DFT results

Formula, Case, Method, Remark, Segregation energy relative to a substitutional site in bulk Rh (negative = favorable segregation) [eV]
Nb at the Σ5 (310)[001] symmetric tilt grain boundary in fcc Rh, "substituting on the most open Rh site, one solute atom per 0.91 nm²", DFT (r2SCAN), this method missed its lab check, -0.07